Calculated properties

* bixbyite In2O3 (Ia-3), Ba on In's site, site 8a at 0 0 0: r2SCAN with HSE06 band edges emission width at 300 K (electron capture at charge 0) 0.57 eV
* Rb2NaAl6F21 (C2), V on Al's site, site 4c at 0.19 0.22 0.31: r2SCAN with HSE06 band edges (remark: By its imaginary polar vibration the perfect crystal would distort at 0 K, and these numbers are for the undistorted form) emission width at 300 K (electron capture at charge +1) 0.89 eV
* GeO₈Si₃ (P3₂21), interstitial hydrogen atom: r2SCAN with HSE06 band edges emission width at 300 K (hole capture at charge 0) 1.00 eV
* lutetium tungsten oxide (Lu₆WO₁₂) (R-3), tungsten-on-lutetium antisite: r2SCAN with HSE06 band edges (remark: further charges may be stable) emission width at 300 K (hole capture at charge +2) 0.64 eV
* magnesium zinc oxide (Mg₂ZnO₃) (Cmc2₁), oxygen self-interstitial: r2SCAN with HSE06 band edges (remark: further charges may be stable) emission width at 300 K (hole capture at charge -2) 0.55 eV
* monoclinic O₂Zr (P2₁/c), interstitial titanium atom: DD-RSH-CAM emission width at 300 K (hole capture at charge +3) 0.78 eV
* kermesite (Sb2OS2) (P-1), Sn on Sb's site, site 2i at 0.33 0.85 0.59: r2SCAN+rVV10 with HSE06 band edges (remark: further charges may be stable) emission width at 300 K (electron capture at charge 0) 0.43 eV
* Sr2GaNbO6 (I4/m), Nb on Ga's site: r2SCAN with HSE06 band edges (remark: further charges may be stable) emission width at 300 K (hole capture at charge +1) 0.64 eV
* ZrSi2O6 (C2/c), Nb on Zr's site: r2SCAN with HSE06 band edges emission width at 300 K (hole capture at charge 0) 0.75 eV
* strontium zinc palladium oxide (Sr₂ZnPdO₅) (Cmc2₁), palladium-on-zinc antisite: r2SCAN with HSE06 band edges emission width at 300 K (hole capture at charge 0) 0.47 eV
* rutile (O₂Ti), ruthenium substituting for titanium: r2SCAN with HSE06 band edges emission width at 300 K (hole capture at charge 0) 0.61 eV
* Zr2WO4(PO4)2 (Pbcn), W on Zr's site: r2SCAN with HSE06 band edges emission width at 300 K (hole capture at charge +1) 0.76 eV